First-principles data

compound & symmetry & theory & remark & hole eff. mass (directional harmonic avg.) [m₀] \\
\hline
monoclinic Ca$_3$Al$_2$GaSi$_2$NbO$_{14}$ & C2, monoclinic & r²SCAN+D3(BJ) & doubtful & 3.312 \\